Calculated properties

crystal & space group & functional & static permittivity & experiment \\
\hline
Ca2AlF7 & No. 62 & r2SCAN & 6.6 & - \\
copper(II) fluorosulfate & No. 2 & r2SCAN+rVV10 and HSE06 & 4.2 & - \\
Ag2PdO2 & No. 71 & r2SCAN & 22.7 & - \\
Y3Ga5SiO14 & No. 143 & r2SCAN & 24.0 & - \\
VF3·2H2O & No. 14 & r2SCAN+U+rVV10 and HSE06 & 5.2 & - \\
Bi2Cu(SeO3)4 & No. 14 & r2SCAN and HSE06 & 16.0 & - \\
Cu3TeS3F & No. 160 & r2SCAN & 14.4 & - \\
Ca2HfSnN4 & No. 10 & r2SCAN & 45.0 & - \\
CaCo(CO3)2 & No. 148 & r2SCAN+U and HSE06 & 7.9 & - \\
SrCuScS3 & No. 63 & r2SCAN & 17.5 & - \\
RuAsTe & No. 14 & r2SCAN & 25.6 & - \\
ScInTeO6 & No. 163 & r2SCAN & 13.0 & - \\
La6Al2SiS14 & No. 143 & r2SCAN & 16.3 & - \\
BaB2O4 & Pbcn & r2SCAN & 6.7 & BaB2O4 (β, R3c): static permittivity = 8.1 (along c, constant stress) \\
RbVBP2O8(OH) & P21/c & r2SCAN+U and HSE06 & 6.5 & - \\
HfVSi2O7 & C2 & r2SCAN+U and HSE06 & 8.6 & - \\